Computed values

Task: estimate the scalar-relativistic PBE0 result for the Mg + Mn system (two neutral atoms in free space) (lowest-energy spin-unrestricted solution found) (remark: unlike r2SCAN's).
Answer: excess of α over β electrons at an interatomic distance of 1 Å 3 and excess of α over β electrons at an interatomic distance of 1.1 Å 3

Task: estimate the scalar-relativistic r2SCAN result for the Cl + Ni system (two neutral atoms in free space) (lowest-energy spin-unrestricted solution found).
Answer: excess of α over β electrons at an interatomic distance of 0.5 Å 1, excess of α over β electrons at an interatomic distance of 0.6 Å 1, excess of α over β electrons at an interatomic distance of 0.7 Å 1, excess of α over β electrons at an interatomic distance of 0.8 Å 1, excess of α over β electrons at an interatomic distance of 0.9 Å 1 and excess of α over β electrons at an interatomic distance of 1 Å 1

Task: estimate the scalar-relativistic ωB97M-V result for the O + Ru system (two neutral atoms in free space) (lowest-energy spin-unrestricted solution found) (remark: unlike r2SCAN's).
Answer: excess of α over β electrons at an interatomic distance of 0.6 Å 0.00, excess of α over β electrons at an interatomic distance of 1.3 Å 0.00 and excess of α over β electrons at an interatomic distance of 1.5 Å 2

Task: estimate the scalar-relativistic r2SCAN result for the N + Mn system (two neutral atoms in free space) (lowest-energy spin-unrestricted solution found).
Answer: excess of α over β electrons at an interatomic distance of 0.4 Å 0.00, excess of α over β electrons at an interatomic distance of 0.45 Å 0.00, excess of α over β electrons at an interatomic distance of 0.5 Å 2, excess of α over β electrons at an interatomic distance of 0.6 Å 2, excess of α over β electrons at an interatomic distance of 0.7 Å 2 and excess of α over β electrons at an interatomic distance of 0.8 Å 2

Task: estimate the scalar-relativistic CCSD(T) result for an isolated pair of neutral Ga and Ta atoms (lowest electronic state found, spin-unrestricted) (remark: less sure, as one determinant describes the pair poorly; unlike r2SCAN's).
Answer: excess of α over β electrons at an interatomic distance of 1.8 Å 0.00

Q: What does scalar-relativistic LDA give for the Rh + I system (two neutral atoms in free space) (lowest-energy spin-unrestricted solution found) (remark: unlike r2SCAN's)?
A: The excess of α over β electrons at an interatomic distance of 0.5 Å is 2.

Task: estimate the scalar-relativistic Hartree-Fock result for the Mn + As system (two neutral atoms in free space) (lowest-energy spin-unrestricted solution found) (remark: unlike r2SCAN's).
Answer: excess of α over β electrons at an interatomic distance of 1.5 Å 6

Task: estimate the scalar-relativistic r2SCAN result for the Be + Kr system (two neutral atoms in free space) (lowest-energy spin-unrestricted solution found).
Answer: excess of α over β electrons at an interatomic distance of 0.1 Å 2, excess of α over β electrons at an interatomic distance of 0.125 Å 2, excess of α over β electrons at an interatomic distance of 0.15 Å 2, excess of α over β electrons at an interatomic distance of 0.2 Å 2, excess of α over β electrons at an interatomic distance of 0.25 Å 2 and excess of α over β electrons at an interatomic distance of 0.3 Å 2

Task: estimate the scalar-relativistic r2SCAN result for the He + Te system (two neutral atoms in free space) (lowest-energy spin-unrestricted solution found).
Answer: excess of α over β electrons at an interatomic distance of 1.4 Å 0.00, excess of α over β electrons at an interatomic distance of 1.5 Å 0.00, excess of α over β electrons at an interatomic distance of 1.6 Å 0.00, excess of α over β electrons at an interatomic distance of 1.8 Å 0.00, excess of α over β electrons at an interatomic distance of 2 Å 2 and excess of α over β electrons at an interatomic distance of 2.2 Å 2

Task: estimate the scalar-relativistic Hartree-Fock result for the Ti + Re system (two neutral atoms in free space) (lowest-energy spin-unrestricted solution found) (remark: unlike r2SCAN's).
Answer: excess of α over β electrons at an interatomic distance of 0.35 Å 1

Task: estimate the scalar-relativistic r2SCAN result for an isolated pair of neutral Fe and Os atoms (lowest electronic state found, spin-unrestricted).
Answer: excess of α over β electrons at an interatomic distance of 1.3 Å 2, excess of α over β electrons at an interatomic distance of 1.4 Å 2, excess of α over β electrons at an interatomic distance of 1.5 Å 2, excess of α over β electrons at an interatomic distance of 1.6 Å 4, excess of α over β electrons at an interatomic distance of 1.8 Å 4 and excess of α over β electrons at an interatomic distance of 2 Å 6

Task: estimate the scalar-relativistic r2SCAN result for the Sb + Ta system (two neutral atoms in free space) (lowest-energy spin-unrestricted solution found) (remark: spin-contaminated, so the true ground state's may differ).
Answer: excess of α over β electrons at an interatomic distance of 0.5 Å 0.00, excess of α over β electrons at an interatomic distance of 1.4 Å 2, excess of α over β electrons at an interatomic distance of 1.5 Å 2 and excess of α over β electrons at an interatomic distance of 1.6 Å 2

Task: estimate the scalar-relativistic r2SCAN result for the Na + Sc system (two neutral atoms in free space) (lowest-energy spin-unrestricted solution found).
Answer: excess of α over β electrons at an interatomic distance of 0.45 Å 2, excess of α over β electrons at an interatomic distance of 0.5 Å 2, excess of α over β electrons at an interatomic distance of 0.6 Å 2, excess of α over β electrons at an interatomic distance of 0.7 Å 2, excess of α over β electrons at an interatomic distance of 0.8 Å 2 and excess of α over β electrons at an interatomic distance of 0.9 Å 2

Task: estimate the scalar-relativistic r2SCAN result for the As + Hf system (two neutral atoms in free space) (lowest-energy spin-unrestricted solution found).
Answer: excess of α over β electrons at an interatomic distance of 0.8 Å 1, excess of α over β electrons at an interatomic distance of 0.9 Å 3, excess of α over β electrons at an interatomic distance of 1 Å 3, excess of α over β electrons at an interatomic distance of 1.1 Å 3, excess of α over β electrons at an interatomic distance of 1.2 Å 3 and excess of α over β electrons at an interatomic distance of 1.8 Å 1

Task: estimate the scalar-relativistic r2SCAN result for a homonuclear pair of neutral tungsten atoms in isolation (lowest-energy spin-unrestricted solution found).
Answer: excess of α over β electrons at an interatomic distance of 0.45 Å 0.00, excess of α over β electrons at an interatomic distance of 0.5 Å 2, excess of α over β electrons at an interatomic distance of 0.6 Å 2, excess of α over β electrons at an interatomic distance of 0.7 Å 2, excess of α over β electrons at an interatomic distance of 1.6 Å 0.00 and excess of α over β electrons at an interatomic distance of 1.8 Å 0.00

Task: estimate the scalar-relativistic CCSD(T) result for the Mn + Nb system (two neutral atoms in free space) (lowest-energy spin-unrestricted solution found) (remark: unlike r2SCAN's).
Answer: excess of α over β electrons at an interatomic distance of 0.4 Å 0.00

Task: estimate the scalar-relativistic r2SCAN result for the Al + Fe system (two neutral atoms in free space) (lowest-energy spin-unrestricted solution found).
Answer: excess of α over β electrons at an interatomic distance of 0.15 Å 1, excess of α over β electrons at an interatomic distance of 0.2 Å 1, excess of α over β electrons at an interatomic distance of 0.25 Å 1, excess of α over β electrons at an interatomic distance of 0.3 Å 1, excess of α over β electrons at an interatomic distance of 0.35 Å 1 and excess of α over β electrons at an interatomic distance of 0.4 Å 1

Q: What does scalar-relativistic r2SCAN give for an isolated pair of neutral Se and Kr atoms (lowest electronic state found, spin-unrestricted)?
A: The excess of α over β electrons at an interatomic distance of 0.3 Å is 2, the excess of α over β electrons at an interatomic distance of 0.35 Å is 2, the excess of α over β electrons at an interatomic distance of 0.4 Å is 2, the excess of α over β electrons at an interatomic distance of 0.45 Å is 2, the excess of α over β electrons at an interatomic distance of 0.5 Å is 2 and the excess of α over β electrons at an interatomic distance of 0.6 Å is 4.

Q: What does scalar-relativistic r2SCAN give for the K + Re system (two neutral atoms in free space) (lowest-energy spin-unrestricted solution found)?
A: The excess of α over β electrons at an interatomic distance of 1.3 Å is 2, the excess of α over β electrons at an interatomic distance of 1.4 Å is 2, the excess of α over β electrons at an interatomic distance of 2 Å is 4, the excess of α over β electrons at an interatomic distance of 2.2 Å is 4, the excess of α over β electrons at an interatomic distance of 2.4 Å is 4 and the excess of α over β electrons at an interatomic distance of 2.6 Å is 4.

Q: What does scalar-relativistic r2SCAN give for the Cr + Cs system (two neutral atoms in free space) (lowest-energy spin-unrestricted solution found)?
A: The excess of α over β electrons at an interatomic distance of 1.4 Å is 3, the excess of α over β electrons at an interatomic distance of 1.5 Å is 3, the excess of α over β electrons at an interatomic distance of 1.6 Å is 3, the excess of α over β electrons at an interatomic distance of 1.8 Å is 5, the excess of α over β electrons at an interatomic distance of 2 Å is 5 and the excess of α over β electrons at an interatomic distance of 2.2 Å is 5.

Q: What does scalar-relativistic ωB97M-V give for an isolated pair of neutral Co and Y atoms (lowest electronic state found, spin-unrestricted) (remark: unlike r2SCAN's)?
A: The excess of α over β electrons at an interatomic distance of 2 Å is 2.

Q: What does scalar-relativistic LDA give for an isolated pair of neutral Si and Co atoms (lowest electronic state found, spin-unrestricted) (remark: unlike r2SCAN's)?
A: The excess of α over β electrons at an interatomic distance of 0.45 Å is 1.

Q: What does scalar-relativistic r2SCAN give for the In + Ba system (two neutral atoms in free space) (lowest-energy spin-unrestricted solution found) (remark: spin-contaminated, so the true ground state's may differ)?
A: The excess of α over β electrons at an interatomic distance of 0.6 Å is 1 and the excess of α over β electrons at an interatomic distance of 0.9 Å is 1.

Task: estimate the scalar-relativistic MP2 result for the As + In system (two neutral atoms in free space) (lowest-energy spin-unrestricted solution found) (remark: unlike r2SCAN's).
Answer: excess of α over β electrons at an interatomic distance of 0.4 Å 2 and excess of α over β electrons at an interatomic distance of 2 Å 0.00

Task: estimate the scalar-relativistic r2SCAN result for the Ni + Ba system (two neutral atoms in free space) (lowest-energy spin-unrestricted solution found).
Answer: excess of α over β electrons at an interatomic distance of 0.3 Å 0.00, excess of α over β electrons at an interatomic distance of 0.35 Å 0.00, excess of α over β electrons at an interatomic distance of 0.4 Å 0.00, excess of α over β electrons at an interatomic distance of 0.45 Å 4, excess of α over β electrons at an interatomic distance of 0.5 Å 4 and excess of α over β electrons at an interatomic distance of 0.7 Å 2

Task: estimate the scalar-relativistic r2SCAN result for the Se + Ba system (two neutral atoms in free space) (lowest-energy spin-unrestricted solution found) (remark: spin-contaminated, so the true ground state's may differ).
Answer: excess of α over β electrons at an interatomic distance of 1.6 Å 0.00

Task: estimate the scalar-relativistic ωB97M-V result for the Mg + Sn system (two neutral atoms in free space) (lowest-energy spin-unrestricted solution found) (remark: unlike r2SCAN's).
Answer: excess of α over β electrons at an interatomic distance of 0.9 Å 0.00

Q: What does scalar-relativistic CCSD(T) give for the Be + Cr system (two neutral atoms in free space) (lowest-energy spin-unrestricted solution found) (remark: unlike r2SCAN's)?
A: The excess of α over β electrons at an interatomic distance of 1.6 Å is 6.

Q: What does scalar-relativistic CCSD(T) give for the Al + As system (two neutral atoms in free space) (lowest-energy spin-unrestricted solution found) (remark: unlike r2SCAN's)?
A: The excess of α over β electrons at an interatomic distance of 0.3 Å is 0.00 and the excess of α over β electrons at an interatomic distance of 0.35 Å is 0.00.

Task: estimate the scalar-relativistic r2SCAN result for the Mn + Sb system (two neutral atoms in free space) (lowest-energy spin-unrestricted solution found) (remark: spin-contaminated, so the true ground state's may differ).
Answer: excess of α over β electrons at an interatomic distance of 2.4 Å 4

Q: What does scalar-relativistic r2SCAN give for the N + Rh system (two neutral atoms in free space) (lowest-energy spin-unrestricted solution found)?
A: The excess of α over β electrons at an interatomic distance of 0.45 Å is 2, the excess of α over β electrons at an interatomic distance of 0.5 Å is 2, the excess of α over β electrons at an interatomic distance of 0.6 Å is 2, the excess of α over β electrons at an interatomic distance of 0.7 Å is 0.00, the excess of α over β electrons at an interatomic distance of 0.8 Å is 0.00 and the excess of α over β electrons at an interatomic distance of 0.9 Å is 0.00.

Task: estimate the scalar-relativistic r2SCAN result for the Ba + Pt system (two neutral atoms in free space) (lowest-energy spin-unrestricted solution found).
Answer: excess of α over β electrons at an interatomic distance of 0.4 Å 4, excess of α over β electrons at an interatomic distance of 0.45 Å 4, excess of α over β electrons at an interatomic distance of 0.5 Å 2, excess of α over β electrons at an interatomic distance of 0.6 Å 4, excess of α over β electrons at an interatomic distance of 0.7 Å 2 and excess of α over β electrons at an interatomic distance of 0.8 Å 4